Computed values

SiH2Cl2* dissociation to SiHCl2* + H* on the (10-12) face of Si-terminated NbSi2 carrying 7.8 CH3O per nm², periodic surface cell of 1.53 square nanometres by RPBE//rev-vdW-DF2 (remark: the saddle has no imaginary mode on a rigid slab; the surface itself rearranges; the layer rearranges into a higher form than its reference, and a lower one may exist; it binds differently on the clean surface) => coverage-induced shift of the transition-state energy from its clean-surface value, both relative to the gas phase 2.89 eV
Si2Cl6* → SiCl2SiCl3* + Cl* on Co/Si-terminated CoSi(100) with 1.9 (Cp) per nm² already adsorbed, periodic surface cell of 1.56 square nanometres by r2SCAN+rVV10//rev-vdW-DF2 (remark: the same calculation in rev-vdW-DF2 missed its lab check on clean surfaces' barriers; the slab's lower magnetic state isn't used; the clean surface's value is doubtful; the clean surface's cell may differ in width) => coverage-induced shift of the transition-state energy from its clean-surface value, both relative to the gas phase -0.17 eV
reaction Rh(acac)(cod)* → Rh(CH3C(O)CHC(CH2)O)(cod)* + H* on Rh(111) precovered with 11.4 Al per nm², 1.57 nm² cell, acac: acetylacetonate, cod: 1,5-cyclooctadiene by optB88-vdW//rev-vdW-DF2 (remark: the same calculation in rev-vdW-DF2 missed its lab check on clean surfaces' barriers; the layer has a lower arrangement that the search missed; the surface itself rearranges; the search may have missed a lower arrangement of the layer; it binds differently on the clean surface) => coverage-induced shift of the transition-state energy from its clean-surface value, both relative to the gas phase -0.58 eV
the reaction WOF4* → WOF3* + F* on Si-terminated tetragonal WSi2(112) precovered with 3.2 N(CH3)2 per nm², 1.24 nm² cell by r2SCAN+rVV10//rev-vdW-DF2 (remark: the same calculation in rev-vdW-DF2 missed its lab check on clean surfaces' barriers; DFT didn't follow the whole path; the clean surface's value is doubtful) => coverage-induced shift of the transition-state energy from its clean-surface value, both relative to the gas phase 0.50 eV